a film of In(101) on baddeleyite-type ZrO2(001) was studied in r²SCAN+rVV10, where its interface spacing equals 2.21 Å. Within r²SCAN+rVV10, a film of Fe(110) on PtCoO2(11−20) is found to have an interface spacing of 1.88 Å.